DFT results

We ran GFN1-xTB (tight binding) on Si5C3Ge2 (space group #44) (at p = 1.5 GPa) (remark: doubtful: it relaxed to a cell whose proportions differ from the given one's by over 8%) and found that its V/N is 16 Å^3/atom. When HfAl2CaO6 (space group #44) (at p = 8 GPa) is calculated with PET-OMat-S (machine-learned potential), the V/N is 10 Å^3/atom. We ran SCAN on Ge2HfN4 (space group #9) and found that its computed band gap is 1.8 eV. We ran MACE-MPA-0 (machine-learned potential) on PdSi (space group #198) and found that its polycrystalline shear modulus in the Voigt-Reuss-Hill approximation is 23.32 GPa, its aggregate Young's modulus Y (VRH) is 65.55 GPa, its elastic constant C11 is 139.5 GPa, its elastic constant C12 is 104.0 GPa and its elastic constant C44 is 28.01 GPa. We ran MACE-MPA-0 (machine-learned potential) on MnBaO3 (space group #186) (under biaxial strain of -0.75% in the (0001) plane) and found that its strain energy per atom is 0.980 meV atom⁻¹ and its direction-averaged in-plane stress σ_ip (positive for tension) is -1.462 GPa. We ran HSE06 hybrid DFT on CdI2-type FeBr2 (remark: doubtful: the run may have ended in a false, metastable or unconverged electronic or spin state) and found that its computed band gap is 0.0 eV. When HfSiCSn (space group #156) is calculated with MACE-MPA-0 (machine-learned potential), the lowest ω_opt(Γ) (< 0 if imaginary) is -63.51 1/cm. We ran DFT (PBEsol) on Sn4InCuAu2 (space group #31) and found that its a is 4.437 Å, its lattice constant b is 10.74 Å, its lattice parameter c is 7.702 Å, its density is 9.474 g cm⁻³, its mean nearest-neighbor separation is 2.730 Å and its d_min(Sn–first shell) is 2.763 Å. We ran DFT-LDA on HfSi4C5 (space group R3m) (remark: doubtful: it includes the strain energy of another functional's geometry) and found that its E_f is -0.1 eV/atom. When MnLiRb3O4 (space group #15) is calculated with r2SCAN meta-GGA, the net spin moment is 0.3 Bohr magnetons per atom. When Pb2ZrGeO6 (space group Amm2) (-3.6% biaxial strain in the (100) plane, other dimensions held) is calculated with DFT (PBEsol), the static dielectric constant κ is 112. When MgHgPb3Te5 (space group #160) ([0001] axis strained uniaxially by +0.8%) is calculated with DFT (PBE), the a is 4.496 Å, the lattice parameter c is 55.65 Å, the density is 7.590 g cm⁻³, the mean nearest-neighbor separation is 3.145 Å, the d_min(Pb–first shell) is 3.238 Å and the longest center-to-vertex distance in the Pb coordination polyhedron is 3.307 Å.